Computed values

| Crystal | System | Method | Remark | Result |
|---|---|---|---|---|
| Si$_{3}$H$_{8}$(ads) → SiH$_{3}$SiH$_{2}$(ads) + SiH$_{3}$(ads) on CoSi$_{2}$(111) (Si termination, Si precoverage 16.1 nm⁻²) | A = 1.12 nm² | harmonic transition-state theory on optB88-vdW//rev-vdW-DF2 | the same calculation in rev-vdW-DF2 missed its lab check on clean surfaces' barriers | decadic logarithm of the forward rate coefficient in s⁻¹ at 200 °C 1.5; decadic logarithm of the forward rate coefficient in s⁻¹ at 300 °C 3.3; decadic logarithm of the forward rate coefficient in s⁻¹ at 400 °C 4.6; common logarithm of the rate constant of the back reaction in s⁻¹ per site, at 300 °C and unit coverages -6.7; log10 of the reaction probability per incident gas molecule at 300 °C -8.3 |
| Cu adatom on free-standing monolayer 2H-WS$_{2}$ | - | r2SCAN+rVV10 | such values missed their lab check | E(+/0) - E$_{VBM}$ 1.23 eV; E$_{CBM}$ - E(+/0) 0.75 eV; (+1/0) charge transition level relative to the vacuum level -4.72 eV; E(0/-) - E$_{VBM}$ 2.35 eV; E$_{CBM}$ - E(0/-) -0.38 eV; (0/-1) charge transition level relative to the vacuum level -3.60 eV |